DFT results

transition-state theory on optB88-vdW//r2SCAN+rVV10 run on amorphous WO₃ with an OH density of 4.1 nm⁻², as a model of native W oxide, reaction O-H* + Hf(NEtMe)4 → O-Hf(NEtMe)3* + HNEtMe (Hf(NEtMe)4 = tetrakis(ethylmethylamido)hafnium), 1.46 nm² surface unit cell, gas-phase pressure of 10 Pa (remark: not checked against measurements; an upper limit; one patch of a glass that a learned potential made) finished: Arrhenius activation energy for desorption of the gaseous product at 250 °C = 0.89 eV, log10 k in s⁻¹ for the product desorption step at 250 °C = 10.5
rev-vdW-DF2//r2SCAN+rVV10 run on bare (100) face of TiN, reaction CF3C2H4SH → C3H4F3S* + H* (by S-H scission, on the surface's metal atoms), 1.16 nm² supercell (remark: not checked against measurements) finished: energy of the adsorbed products relative to the separated reactants = -1.00 eV
ωB97M-V//ωB97X-D3(BJ) run on gas-phase dissociative ionization e⁻ + GeCl2(py) → GeCl(py)⁺ + Cl + 2 e⁻, py: pyridine (remark: not checked against measurements) finished: 0 K thermochemical threshold energy = 9.86 eV
PBE0-D3(BJ) on r2SCAN+rVV10 geometries run on carbon-doped oxide (SiCOH) with one CH3 for every three Si (amorphous Si₃₀C₁₀O₅₅H₃₀ model), reaction Si-O + NH3 → Si-NH2 + H-O of one molecule with one Si-O bond, attack at the Si of one SiO4 unit, 1.61 Å bond taken as typical, leaving O shared by 2 Si with a bridging angle of 132° (remark: barely checked against measurements; the glass is a bond-switching model; probably about 0.2 eV too low, to judge by coupled cluster on molecules) finished: E_TS (vs. free gas + empty glass) = 1.66 eV, E_TS − E(lowest state of the molecule beside the bond) = 1.98 eV
RPBE on r2SCAN+rVV10 geometries run on single Ni atom on freestanding 1H-MoS₂ monolayer with two adjacent S vacancies in the top S layer (remark: the same calculation in r2SCAN+rVV10 missed its lab check; the top is a crossing of two electronic states) finished: transition-state energy for penetration relative to the free atom = -0.44 eV, energy relative to an adatom on the pristine sheet at the transition state for passing through = 2.21 eV
HSE06 (relaxed in HSE06) run on N_O defect in a-In-Ga-Zn-O with a cation ratio of In:Ga:Zn = 5:1:3, O site with initial bond lengths O–In = 2.07, 2.23, 2.34 Å and O–Zn = 2.15 Å (remark: a learned potential made the glass; not checked against measurements, and a related check on crystals missed; one site in one model; may include the glass's own relaxation) finished: donor level (0/+1) below E_c = 0.73 eV, acceptor level (-1/0) below E_c = 0.17 eV, transition level (-1/+1) above E_v = 1.83 eV, donor level (0/+1) above E_v = 1.55 eV, acceptor level (-1/0) above E_v = 2.10 eV
HSE06 (relaxed in HSE06) run on one added water molecule (whole or as two hydroxyls) in amorphous In-Ga oxide (In:Ga = 3:1), at a site beside a void where it rests at charge 0 as two hydroxyls, with O bonded to Ga at 2.17 Å, In at 2.21 Å, In at 2.29 Å, and O bonded to In at 2.16 Å, In at 2.19 Å, In at 2.35 Å (remark: a learned potential made the glass; not checked against measurements, and a related check on crystals missed; one site in one model) finished: energy difference ΔE (two hydroxyls minus intact molecule) = -1.47 eV
rev-vdW-DF2 run on solid Sc(C5H5)3, molecular crystal, space group P212121, 4 formula units per primitive cell, hypothetical packing copied from the Yb analogue finished: calculated density = 1.423 g/cc, minimum lattice parameter, min(a, b, c) = 7.846 Å, intermediate unit cell dimension = 8.101 Å, largest of the lattice parameters a, b and c = 17.641 Å, wavenumber of the softest optical mode at Γ = 35 cm⁻¹
LAK on r2SCAN geometries run on a-InGaZnO (In:Ga:Zn = 3:1:1), O atom (bonded to 3 In; 3.96 Å from the defect) at an O vacancy (charge +2; the missing O was bonded to 2 In and 1 Ga; nearest metals Ga at 1.9 Å, In at 2.2 Å, In at 2.2 Å, In at 3.4 Å and In at 3.8 Å) (remark: such values missed their lab check; a learned potential made the glass; includes a lasting rearrangement of the glass) finished: ¹⁷O NMR quadrupolar coupling parameter C_Q = -2.81 MHz
transition-state theory with Eckart tunneling on ωB97M-V//ωB97X-D3(BJ) run on bimolecular oxidative-addition reaction between Ni(CO)₃(g) and CH₃CH₂I(g) producing Ni(C₂H₅)I(CO)₃(g) (remark: this method missed its lab check on rates; may be far slower at low pressure; backside and radical paths weren't searched) finished: log10 k_HPL at 100 °C (k in cm³/molecule/s) = -29.1, log10 k_HPL at 200 °C (k in cm³/molecule/s) = -26.0, log10 k_HPL at 300 °C (k in cm³/molecule/s) = -24.0, log10 k_HPL at 400 °C (k in cm³/molecule/s) = -22.5
r2SCAN on r2SCAN+rVV10 geometries run on bare (110)-oriented molybdenum surface, surface Mo atom (bonded to H and 10 Mo; level with the adsorbate-free surface's top heavy atom; one of 2 alike) beside the adsorbed product of the step SiH3(NiPr2) → SiH3* + NiPr2*, at a coverage of 0.89/nm² (remark: the product may have lower forms) finished: initial-state Bader charge of Mo (no core hole) = -0.01 e, Bader atomic charge q(Mo) in the core-hole final state, hole charge counted = -0.44 e
PBEsol + Landauer transport run on C interstitial at the (2 -3 5)/(-1 0 -1) asymmetric GB (104°) of NiSi (MnP structure), site at rank 47 of 147 in descending stability according to a machine-learned interatomic potential, solute atoms per area 0.79 nm⁻² (remark: the same calculation in r2SCAN missed its lab check on pure metals' clean boundaries; the solute changed the boundary's structure; may depend on the cell's size; may not be converged) finished: solute contribution to the specific grain boundary resistance = 0.060 fΩ m², RA product = 1.91 fΩ m², ⟨R⟩ for electrons impinging from the (2 -3 5) grain = 51.9 %, ⟨R⟩ for electrons impinging from the (-1 0 -1) grain = 55.5 %, G/A (Landauer) = 0.2810 ×10¹⁵ S/m²